Calculated properties

[r²SCAN] Ti3Nb3C4 in P3m1: formation energy = -0.7 eV/atom
[revPBE] PbSrHf2O6 in P4/mmm (remark: doubtful: it includes the strain energy of another functional's geometry): formation energy = -2.8 eV/atom
[LAK] GaB4P5 in Cm (remark: doubtful: it includes the strain energy of another functional's geometry): formation energy = -0.4 eV/atom
[r²SCAN] TaNb5C6 in P-6: formation energy = -0.2 eV/atom